- TiNi martensite, neutral Ni vacancy (VNi), -1.5% biaxial (010) strain, 24-atom supercell, Ti-rich conditions: PET-OMat-S (machine-learned potential) energy of formation 1.1 eV
- Sc₂O₃ (C2/m): DFT-r2SCAN heat of formation -3.8 eV per atom; vs observed: Sc2O3 (Ia-3): formation enthalpy = -1906.7 kJ/mol, or -3.9523 eV/atom (298 K)
- cubic double perovskite TaScSr₂O₆: DFT-PBEsol average ε∞ 4.744, polarization-averaged long-wavelength refractive index 2.178, ne − no 0.000
- Mg₆SeSTe₄ (C2/m): DFT-PBE (remark: doubtful: it includes the strain energy of another functional's geometry) energy of mixing ΔE_mix (reference states: Mg₃SeTe₂ and Mg₃STe₂, both in space group Immm) 0.604 meV/atom
- ScFeGe (P31m), Cr substituting for Fe, 1 in 9: PET-OMat-S (machine-learned potential) substitution energy E_sub 0.5 eV
- TaYO₄ (C2/m), Ta-site Hf (HfTa), 25% Hf-doped: DFT-PBE calculated widest band gap in the vicinity of the Fermi level 3.772 eV, calculated HOMO-LUMO gap 0.152 eV; vs observed: TaYO4 (phase not stated): optical gap = 5.1 eV (undoped, absorption and luminescence spectra)
- tetragonal LaC2 (I4/mmm): DFT-r2SCAN electronic DOS in a window of about ±0.2 eV centered on the Fermi energy 0.327 states/eV per atom, average band velocity magnitude at EF 7.545 10⁵ m/s
- cubic BP (110) surface, 12.8 Å thick film: DFT-PBEsol E_vac − E_VBM 5.5 eV
- rhombohedral Sb₂Se₃ (R3̄m): DFT-HSE06 (remark: doubtful: the step to a band edge, which was taken from another method's bands, may not hold here) calculated HOMO-LUMO gap 0.113 eV
- GeCrTe₃, ultrathin sheet: revPBE E_vac − E_CBM 4.5 eV
- rock-salt HfN (Fm-3m), (001) surface, 4.5 Å film: DFT-PBE E_vac − EF 2.8 eV; vs observed: HfN (Fm-3m): work function = 3.7 eV
- Si₂GeC (P6₃mc): GFN1-xTB (tight binding) calculated E_gap 0.0 eV
- Pt₃Ti (Cmmm), -0.5% biaxial strain in the (110) plane: revPBE electronic DOS in a window of about ±0.4 eV centered on the Fermi energy 0.538 states/eV per atom
- TiSiO₄ (001) surface (P2₁), 4.8 Å thick film: MACE-MPA-0 (machine-learned potential) surface energy σ 1.1 J m⁻²
- Sn₂Hf₂Se₃S₅ (Cm), ultrathin sheet, thickness of 2 layers: HSEsol (remark: doubtful) E_vac − E_CBM 6.4 eV
- trigonal Te (P3₁21), neutral O interstitial (Oᵢ), supercell size: 27 atoms: DFT-PBEsol largest displacement of a host atom 0.410 Å